Simulation summary

[DFT-r2SCAN] HfB2 [#191], H bound to the B vacancy, hydrogen with 1 B in its first coordination shell: lowest of the three local vibrational mode energies of H (host atoms fixed) = 40 meV, intermediate ħω of the three localized H modes in a rigid host lattice = 89 meV, highest vibrational mode energy ħω of H (host atoms fixed) = 240 meV